DFT results

Sb2GeO5 (space group Cmc21) was studied in DFT-PBEsol, where its reciprocal of the direction-averaged inverse hole effective mass equals 2.366 m_e.
Within DFT-r2SCAN, BiLaO3 (space group Pnma, #62) is found to have a reciprocal of the direction-averaged inverse hole effective mass of 1.220 m_e.
Br2ClRb (space group Cm, #8) was studied in DFT (LDA) (remark: doubtful), where its reciprocal of the direction-averaged inverse hole effective mass equals 2.126 m_e.
Au2K2Te4Zr (space group C222, #21) was studied in DFT-r2SCAN, where its reciprocal of the direction-averaged inverse hole effective mass equals 0.701 m_e, its G_VRH equals 9.83 GPa, its polycrystalline Young's modulus (Hill) equals 26.09 GPa, its Poisson's ratio (Hill) equals 0.327, its polycrystalline P-wave velocity equals 2.522 km/s and its transverse elastic wave velocity in the polycrystal equals 1.280 km/s.
Within DFT (LDA), a 2D slab of Hf2S4Se2Sn (space group Cm, #8) (1-layer) is found to have a reciprocal of the direction-averaged inverse hole effective mass of 0.316 m_e.
RhSbO4 (space group P21/c) was studied in DFT-PBEsol, where its reciprocal of the direction-averaged inverse hole effective mass equals 2.168 m_e, its G_VRH equals 98.52 GPa, its polycrystalline Young's modulus (Hill) equals 251.9 GPa, its Poisson's ratio (Hill) equals 0.278 and its polycrystalline P-wave velocity equals 6.681 km/s.
Within DFT-PBEsol, Sc3InGa2Al4N10 (space group C2) (remark: doubtful: it relaxed to a cell whose proportions differ from the given one's by over 8%) is found to have a reciprocal of the direction-averaged inverse hole effective mass of 1.265 m_e and an E_mix (ref. In2GaAl2N5 and Sc2GaAl2N5, both I-4m2) of -3.911 meV/atom.
Within mBEEF, AlCrFeHf (space group F-43m, #216) (remark: doubtful) is found to have a reciprocal of the direction-averaged inverse hole effective mass of 0.534 m_e and a max. atomic spin moment ms of 3.368 Bohr magnetons.
Within r2SCAN-L, Mo3S5Te (space group Cm, #8) is found to have a reciprocal of the direction-averaged inverse hole effective mass of 1.001 m_e.
Within rVV10, a 2D slab of SSeW (space group Pmma, #51) (N = 4 layers) is found to have a reciprocal of the direction-averaged inverse hole effective mass of 0.790 m_e.
PbS5Sr4 (space group I4/mmm, #139) was studied in DFT-r2SCAN, where its reciprocal of the direction-averaged inverse hole effective mass equals 0.262 m_e.
zinc germanate (space group R-3, #148) was studied in WC, where its reciprocal of the direction-averaged inverse hole effective mass equals 3.510 m_e.
Cu2O3Si (space group Cmc21, #36) was studied in DFT-r2SCAN (remark: doubtful: it relaxed to a cell whose proportions differ from the given one's by over 8%), where its reciprocal of the direction-averaged inverse hole effective mass equals 1.856 m_e.
SSe2Te5W4 (space group Cm, #8) was studied in r2SCAN+rVV10, where its reciprocal of the direction-averaged inverse hole effective mass equals 1.365 m_e and its E_mix (ref. W4Se3Te5 and W4S3Te5, both Cm) equals 1.645 meV/atom.
Within DFT-r2SCAN, Al4Cu4S4Se3Te (space group P1, #1) (remark: doubtful) is found to have a reciprocal of the direction-averaged inverse hole effective mass of 0.917 m_e.
In experiments on ZnTe (phase not stated), the hole mass is 0.6 m_e (weighted average). zinc telluride (space group R-3m, #166) was studied in DFT (LDA), where its reciprocal of the direction-averaged inverse hole effective mass equals 0.235 m_e.